| crystal | symmetry | case | theory | result |
|---|---|---|---|---|
| SrAg2S2 | I41/amd, #141 | light: 405, lifetime: 1, gap: HSE06, bands: semilocal | AMSET (on r2SCAN's bands) | mobility of electrons in the cell 33.5 cm²/(V s); mobility of holes in the cell 7.4 cm²/(V s) |
| NiPd2 | P-3m1 | - | r2SCAN+rVV10 | volume 13.6 Å³ per atom |
| SrScZrAs3 | P21/m, #11 | - | a learned potential, on a structure that the potential relaxed and DFT didn't | volume by a learned potential, on a structure that it relaxed and DFT didn't 23.00 Å³ per atom; formation energy by a learned potential, on a structure that it relaxed and DFT didn't -1.359 eV per atom; energy above rivals by a learned potential, on a structure that it relaxed and DFT didn't 23 meV per atom |
| Sc2PdGe | P21/m, #11 | - | r2SCAN | shear modulus 53 GPa; Young's modulus 136 GPa |